DFT results

cubic OsAl (Pm-3m), Os-site Hf (HfOs) by r2SCAN meta-GGA (remark: not checked against measurements) -> dissolution energy of Hf with elemental bulk Hf and Os as reference states 0.07 eV
Ta4N5 (I4/m), W on Ta's site by optB86b-vdW on r2SCAN geometries (remark: not checked against measurements) -> dissolution energy of W with elemental bulk W and Ta as reference states 2.11 eV
interstitial W in amorphous Ta3N5, +4 charge state, Fermi level at the middle of the gap, averaged over supercells using the most stable site in each by PBEsol on r2SCAN geometries (remark: not checked against measurements; a learned potential made the glass; charge or spin leaves the guest in some cells; the glass settled further in some cells; an electronic state is unsure; this method may prefer other sites) -> incorporation energy with respect to bulk W -3.56 eV, solution energy (atomic W reference) -12.71 eV
trigonal divanadium nitride (P-31m), O bound to the V vacancy, relative to the vacancy-free host, O adjacent to 5 V and 2 N, H2O as O source and H2 as by-product, pure V as reservoir for the removed V by r2SCAN meta-GGA (remark: not checked against measurements) -> solution energy without ZPE correction 1.77 eV, heat of solution with zero-point correction 1.57 eV
orthorhombic nickel monosilicide (Pnma), C interstitial (C_i), most stable configuration, C chemical potential from CH4 (reactant) and H2 (product) by r2SCAN+rVV10 on rescaled r2SCAN geometries (remark: not checked against measurements) -> solution energy without ZPE correction 4.39 eV, E_sol incl. r2SCAN ZPE 3.84 eV
hexagonal titanium diboride (P6/mmm), Ti-site Fe (FeTi), chemical potentials bounded by the elemental phases or spontaneous vacancy formation, competing compounds not considered by optB86b-vdW on r2SCAN geometries (remark: not checked against measurements; may not be converged with the cell's size) -> dissolution energy of Fe from bulk Fe (Ti-rich) 3.70 eV, dissolution energy of Fe from bulk Fe (B-rich) 0.41 eV
hexagonal tantalum(III) nitride (P-6m2), Ta-site Be (BeTa) by r2SCAN meta-GGA (remark: not checked against measurements) -> dissolution energy of Be with elemental bulk Be and Ta as reference states 3.69 eV
Ni2Si (Pnma), Be on Ni's site, the lowest of the inequivalent sites by r2SCAN meta-GGA (remark: not checked against measurements) -> dissolution energy of Be with elemental bulk Be and Ni as reference states 0.76 eV
GeSe2 with an amorphous structure, one Kr atom, deepest energy well in a single cell, centered 3.34 Å from the closest atom of the undisturbed matrix, with a closest contact of 3.67 Å between Kr and Se by r2SCAN+rVV10 (remark: not checked against measurements; a learned potential made the glass) -> solution energy (relative to the free gas, negative if bound) -0.18 eV, zero-point correction to the dissolution energy 0.01 eV
cubic rhodium aluminide (Pm-3m), P interstitial (P_i), most favorable position, P surrounded by 2 Al and 4 Rh atoms, supplied by PH3 decomposition with H2 evolution by RPBE on rescaled r2SCAN geometries (remark: not checked against measurements; the small cell strains the interstitial, raising its energy) -> solution energy without ZPE correction 5.25 eV, E_sol incl. r2SCAN ZPE 5.10 eV
interstitial Ni in amorphous MgAl2O4, net charge 0, mean of per-cell minimum-energy sites by r2SCAN meta-GGA (remark: not checked against measurements; a learned potential made the glass) -> incorporation energy with respect to bulk Ni 2.45 eV, solution energy (atomic Ni reference) -2.14 eV
orthorhombic iridium monosilicide (Pnma), Ir-site vanadium by RPBE on r2SCAN geometries (remark: not checked against measurements) -> dissolution energy of V with elemental bulk V and Ir as reference states 0.66 eV